Simulation summary

| crystal | space group | system | method | remark | result |
|---|---|---|---|---|---|
| Ga2PAs | P21/m | (010) surface, 5.9 Å film | r2SCAN+SOC | doubtful: it includes the strain energy of another functional's geometry | surface formation energy 0.90 J/m² |
| Ca2MgS3 | Immm | - | LDA | - | theoretical minimum direct band gap 3.009 eV |
| Sc3Se2S | Immm | (001) slab, 5.7 Å thin film | PBEsol | - | density of states within about 0.2 eV of the Fermi energy 0.576 states/eV per atom |
| GaSiTe4 | I-4 | Ge substituting for Ga, 1 in 8 | MS-PBEl | - | density of states within about 0.4 eV of the Fermi energy 0.602 states/eV per atom |
| V5S8 | C2/m | P substituting for V (site 1 of 3), 20% P | r2SCAN | doubtful | unit-cell parameter a 11.54 Å; lattice parameter b 6.912 Å; lattice volume change on a per-atom basis 5.957 % |
| Pd7Te | Fm-3m | Pt-on-Pd substitution (next to 10 Pd and 2 Te), 14.3% Pt-doped | PBEsol+DMFT | - | highest long-lived on-site d-electron moment in the paramagnetic (PM) phase 0.060 Bohr magnetons; largest instantaneous d-shell magnetic moment 0.681 Bohr magnetons |
| Sc3CF3 | R-3 | 2D sheet, thickness 1 layer | r2SCAN+D3(BJ) | - | E_vac − E_F 3.28 eV |
| Ca2Pd4ZnGe3 | P-4m2 | - | r2SCAN | - | unit-cell parameter a 4.298 Å; lattice parameter c 10.12 Å |
| CdInAsS | R3m | - | PBEsol | - | lowest Γ-point phonon frequency excluding acoustic modes (imaginary reported as negative) 41.01 cm-1 |
| MgHg3Se2Te2 | Pmm2 | neutral Te vacancy (next to 2 Hg and 2 Mg), 32-atom cell | rev-vdW-DF2 | - | theoretical widest gap in the density of states around E_F 0.379 eV; theoretical energy separation between the highest filled and lowest empty states 0.379 eV |
| CuGeAsSe | R3m | (11-20) slab, 3.9 Å thin film | HSE06 | - | VBM depth below vacuum 5.71 eV |
| Ti4Fe3Pd | P4/mmm | neutral missing Fe atom (site 3 of 3), supercell of 32 atoms | TM | - | density of states within about 0.4 eV of the Fermi energy 0.789 states/eV per atom; spin polarisation in the vicinity of the Fermi level 18.13 %; M_tot per cell 2.573 Bohr magnetons; largest atomic spin magnetic moment 1.146 Bohr magnetons |
| MnSnSe4 | - | neutral antisite Se on the Sn sublattice in a sheet, supercell of 36 atoms | r2SCAN | - | density of states within about 0.4 eV of the Fermi energy 0.139 states/eV per atom; spin polarisation in the vicinity of the Fermi level 40.09 %; M_tot per cell 18 Bohr magnetons; largest atomic spin magnetic moment 3.419 Bohr magnetons |
| KLaS2 | R-3m | (11-20) surface, 12.7 Å film | HSE06 | - | surface formation energy 0.68 J/m² |
| LiBi3O4At2 | Amm2 | (110) slab, 4.0 Å thin film | PET-MAD-S 1.6+D3(BJ) (machine-learned potential) | - | surface formation energy 0.54 J/m² |
| CaLaCuGa | F-43m | - | r2SCAN | - | formation energy per atom -0.35 eV atom⁻¹ |